First-principles data

Compound & Symmetry & Case & Functional & Result \\
\hline
Pt3Al & P4/mbm & Au-for-Al substitution, 1 of 8 replaced & PBEsol & substitution energy 3.6 eV \\
K2HfH6 & P-62m & - & r2SCAN & electron effective mass 1.47 electron masses \\
NaLiTeF6 & P312 & - & r2SCAN & hole mass (harmonic mean over directions) 1.906 m_e \\
ScAgGa & P-6m2 & neutral interstitial H atom, supercell size: 36 atoms & LDA & density of states within about 0.4 eV of the Fermi level 0.600 states/eV per atom \\